DFT results

ZnS [F-43m], Frank partial of interstitial type, Burgers vector 1/3⟨111⟩, line along ⟨110⟩, fault plane (111), lowest core structure found, dipole array with cores 19 Å apart by DFT-r2SCAN (remark: not checked against measurements) -> smallest Zn-S bond distance at the Zn core 2.27 angstrom, maximum Zn–S bond length at the Zn core 2.48 angstrom, d_min(Zn-Zn) at the Zn core 2.38 angstrom, maximum Zn–Zn bond length at the Zn core 2.53 angstrom